DFT results

tetragonal SbSi$_2$Ti$_5$ (space group I4/mcm) by DFT (r2SCAN) → elastic constant (C11) 291 GPa, elastic constant (C12) 62.5 GPa, elastic constant (C13) 84.0 GPa, elastic constant (C33) 206 GPa, elastic constant (C44) 85.2 GPa, elastic constant (C66) 90.4 GPa